Calculated properties

α-cristobalite SiO$_{2}$(101) surface with a single-silanol density of 4.9 nm⁻², reaction O-SiHCl2* + O3 → O-SiCl2(OOOH)* (oxidant's insertion; following O-H* + SiHCl3 → O-SiHCl2* + HCl; the grafted Si is bonded to one O of the surface), surface cell area 1.63 nm² by ωB97M-V//r2SCAN+rVV10 (remark: not checked against measurements) -> adsorption energy before reaction (negative if bound) -0.26 eV, reaction energy (from the separated reactants to the product) -3.79 eV, reaction energy (from the separated reactants to the product, at the best site found) -4.09 eV
zircon-type HfSiO$_{4}$, Ta atom occupying a Si lattice site by DD-RSH-CAM (remark: a further charge may be stable; this method missed its lab check) -> highest stable charge 1 e
polar o-Hf$_{0.5}$Zr$_{0.5}$O$_{2}$ co-doped on the cation sublattice with Ga (6.25%) and P (6.25%), 0 GPa, Hf$_{14}$Zr$_{14}$Ga$_{2}$P$_{2}$O$_{64}$ quasirandom supercell, single configuration, single domain, 1-axis on the long axis, 3-axis on the polarization vector as defined from cubic fluorite by DFT-PBEsol (remark: not checked against measurements) -> elastic constant C44 71 GPa, elastic constant C55 66 GPa, elastic constant C66 81 GPa
amorphous oxide of Ga and Zn in the atomic ratio 1:2, Ga atom (bonded to 4 O at 1.81 to 1.88 Å) (the lower in coupling of 2 such), pristine, quenched model 6 by r2SCAN with semicore states (remark: such values missed their lab check; a learned potential made the glass; the sign means little, as η is near 1) -> quadrupole coupling C_Q of ⁷¹Ga 13.6 MHz